DFT-HSE06 predicts that AlAuS2 (space group P3m1) has a mean atomic volume of 18 Å³/atom.

DFT-r2SCAN predicts that PtTe2 (space group P-3m1) (remark: doubtful) has a c lattice constant of 5.517 Å. As measured, it has a = 4.018, c = 5.212 Å (CdI2 type).

PET-MAD-S 1.6 (machine-learned potential) gives W2Mo2Si7Ge (space group I4mm) a mean atomic volume of 14 Å³/atom.

SevenNet-0 (machine-learned potential) predicts that K3VS2Se2 (space group Cmm2) has a min. optical phonon freq. at Γ (imag. as negative) of 21.31 cm^-1.

MEAM (force field) gives CoCr2 (space group Fd-3m) (-1% biaxial strain in the (111) plane) a strain energy of 5.819 meV atom⁻¹ and a mean biaxial stress (tension positive) of -7.438 GPa.

r²SCAN+D3(BJ) gives PtSrO3 (space group P6322) a mean electronic dielectric constant ε_∞ of 4.327, a directionally averaged long-wavelength refractive index of 2.080 and a double refraction (n_e − n_o) of 0.581.

r²SCAN+D3(BJ) gives Hf2ZrSSe5 (space group P3m1) an E_f of -1.6 eV per atom.

mTASK gives AlTl2AgF6 (space group Fm-3m) a computed E_gap of 5.0 eV.